PBEsol gives Cu$_3$Ni$_2$Co$_2$ in No. 44 (at 16 GPa) a longest distance from Ni to its first shell of neighbours of 2.447 Å and a change in volume of -6.472 %.